In experiments on BaTiO3 (Pm-3m), the band gap is 3.41 eV (thermal gap from high-temperature equilibrium conductivity (above 600 C), conductivity minimum vs PO2).
Q: What does GLLB-SC give for cubic BaTiO3 [Pm-3m]?
A: The calculated bandgap is 3.64 eV.